First-principles data

When an O atom (bonded to 3 Ga; 2.65 Å from the defect) at an O vacancy (charge +2; the missing O was bonded to 2 Ga and 1 Zn; nearest metals Zn at 1.6 Å, Ga at 2.3 Å, Ga at 2.3 Å, Ga at 2.6 Å and Ga at 3.2 Å) in a-InGaZnO<sub>4</sub> is calculated with HSE06 on r2SCAN geometries (remark: such values missed their lab check; a learned potential made the glass), the ¹⁷O QCC (C_Q) is 4.84 MHz.